First-principles data

## RhPtAgAl (F-43m, no. 216)
PET-OMat-S (machine-learned potential) results
mean atomic volume: 15.4 Å^3/atom

## Pd5Au2Cu (I4/mmm, no. 139), +0.75% [100] uniaxial strain
DFT (PBEsol) results
mean atomic volume: 14.8 Å^3/atom